Simulation summary

Compound  Symmetry  Case  Theory  Remark  Result
Al$_{3}$Os$_{2}$  I4/mmm  self-supporting film (orientation (001), thickness 2.83 nm), 20-atomic-layer slab, both surfaces Al-terminated, unrelaxed spacing of 1.26 Å to the subsurface Os layer, T = 300 K, transport along [010]  RPBE on rescaled r2SCAN geometries  not checked against measurements  ballistic conductance per width 19.2 G₀/nm; ballistic conductance per cross-sectional area 0.518 ×10¹⁵ S/m²; ratio to the bulk's ballistic conductance per area 0.965; ratio to the bulk's conductivity (at the same constant relaxation time) 1.01
amorphous InGaZnO_x (In/Ga/Zn molar ratio 10/1/1)  -  O atom (bonded to 3 In and 1 Zn; 2.87 Å from the defect) at interstitial H (charge -1; as H on metal; nearest metals In at 1.8 Å, Zn at 2.7 Å, In at 2.9 Å, In at 3.3 Å and Ga at 3.3 Å)  LAK on r2SCAN geometries  such values missed their lab check; a learned potential made the glass; the structure isn't a minimum in HSE06; usually not the lowest form at this charge  quadrupole coupling C_Q of ¹⁷O 1.62 MHz
wurtzite Al$_{0.67}$Sc$_{0.33}$N(0001) film sandwiched between two Mo(110) electrodes under short-circuit boundary conditions  -  8 cation planes thick, ordered alloy with zigzag chains of the rarer cation, bcc Mo strained to fit the film, abrupt single-domain model, with Sc in place of all the outermost cations at its top interface, at the bottom electrode  RPBE on r2SCAN+rVV10 geometries  the same calculation in r2SCAN+rVV10 missed its lab check; carriers spilled into the film in r2SCAN+rVV10, so barriers and fields reflect a pinned band edge, not the interface; includes any change in the interface's bonding  change in the electron barrier on polarization switching (pointing away from the electrode minus toward it) -0.58 eV
wurtzite aluminum nitride  P6$_{3}$mc  ($\mathrm{Zr_{Al}}$–$\mathrm{Mg_{Al}}$) defect complex, charge +1, spin 1/2, about Cs symmetry, nucleus: Al with 4 N at 1.87 to 1.91 Å, 1.91 Å from the atom with the most spin  DD-PBE0 on HSE06 geometries  the isotropic part lacks core polarization  isotropic ²⁷Al hyperfine coupling a -26.1 MHz; axial ²⁷Al hyperfine coupling b (A∥ = a + 2b) 1.04 MHz
h-boron nitride  -  ($\mathrm{Si_{B}}$–$\mathrm{B_{N}}$) defect complex, at the measured lattice, charge +1, atom: N with 2 B at 1.45 to 1.46 Å and 1 Si at 1.70 Å, 1.6 Å from the defect  r2SCAN meta-GGA  -  Bader charge of N (ground state) -2.23 e; change in the Bader charge of N (from the perfect crystal) -0.01 e
Ni2Al3  P-3m1  Pd migration by the vacancy mechanism, on Al's site, paired with a vacancy of Al  RPBE on r2SCAN geometries  not checked against measurements; activation energies built on it missed their lab check  migration barrier (within the (001) plane) 1.12 eV; upper bound on the migration barrier (in all three dimensions) 1.67 eV; top of the highest hop in which the guest moves (above the lowest guest-vacancy pair) 1.12 eV
amorphous InGaZnO_x (In/Ga/Zn molar ratio 3/1/1)  -  O atom (bonded to 1 In, 1 Ga and 1 Zn; 3.59 Å from the defect) at an O vacancy with one H 2.7 Å away (charge -1; as H on metal; the missing O was bonded to 4 In; the metals nearest to the vacant site are In at 1.9 Å, In at 2.3 Å, In at 2.6 Å, In at 2.7 Å and In at 2.8 Å)  r2SCAN meta-GGA  such values missed their lab check; a learned potential made the glass; it may ionize in a larger cell; metals trap two of the electrons, and in HSE06 such forms are almost never as stable as charge +1  quadrupole coupling C_Q of ¹⁷O 5.38 MHz; field-gradient asymmetry η 0.33
amorphous oxide of In and Ga in the atomic ratio 1:1  -  O atom (neighbours Ga at 1.96 Å (which has 5 O), In at 2.11 Å (6 O), In at 2.19 Å (6 O), In at 2.27 Å (5 O); 2.09 Å from the defect) at an O vacancy (charge 0; the missing O was bonded to 2 In and 2 Ga; nearest metals Ga at 1.3 Å, In at 1.9 Å, In at 2.2 Å, Ga at 2.6 Å and Ga at 3.6 Å)  HSE06 on r2SCAN geometries  such values missed their lab check; a learned potential made the glass; the sign means little, as η is near 1  quadrupole coupling C_Q of ¹⁷O -3.22 MHz; field-gradient asymmetry η 0.90
Ca-Ti co-doped wurtzite AlN with 16.7% Ca and 16.7% Ti on the cation sites  -  (0001) epitaxial film, biaxial strain of +3%, alloy modelled by one Al$_{32}$Ca$_{8}$Ti$_{8}$N$_{48}$ SQS, spatially uniform P reversal passing through hexagonal BN-like layers  HSE06 on r2SCAN+rVV10 geometries  not checked against measurements  switching barrier 165.4 meV per formula unit
As-terminated GaAs(001) capped with Al$_{2}$O$_{3}$  -  As atom (bonded to 2 Ga at 2.40 to 2.42 Å and 1 Al at 2.68 Å; 0.0 Å from the defect's centre; 0.7 Å into the GaAs from the interface) at an As dangling bond (backed by two Ga and one Al) (charge -1; 0.7 Å into the GaAs from the interface) in a stack  HSE06 ΔSCF  atoms' shifts narrowly missed their lab check; one small model of the interface  core-level As 3d binding-energy shift (relative to the same atom without the defect) -1.09 eV
Hf$_{0.75}$Zr$_{0.25}$O$_{2}$:Ba (Pca2₁, 3.12% cation-site substitution, 1.56% of O sites vacant for charge balance)  -  zero stress, single Hf$_{23}$Zr$_{8}$BaO$_{63}$ SQS, homogeneous polarization switching via Pbcm, O ions crossing the cation planes  r2SCAN+rVV10  -  mean travel of the anions relative to the cations 0.669 Å; effective charge of an anion over its travel -2.05 e
α-alumina  R-3c  $\mathrm{Mo_{Al}}$, spin state with total moment 1 μB for defect charge +2 and 2 μB for defect charge +1  DD-r2SCAN + one-dimensional multiphonon theory with HSE06 coupling  from an extrapolated curve; depends on where the coupling is taken; such values missed their lab check badly, and real capture can be far faster  direct multiphonon capture cross-section at 300 K (hole capture at charge +1) 1.4e-23 cm²